orthorhombic yttrium monosilicide (Cmcm), carbon–vacancy defect pair (C_{i}–Vac_{Y}), in a hole beside the vacant site by RPBE (remark: not checked against measurements; probably only metastable against splitting into two defects) -> relative formation energy of C (most stable site = 0) under extreme Y-rich conditions, at which a native defect forms at no energy cost 5.04 eV, relative formation energy of C (most stable site = 0) under extreme Si-rich conditions, at which a native defect forms at no energy cost 1.04 eV, ΔE_f relative to the most stable C site (midpoint chemical potentials) 2.65 eV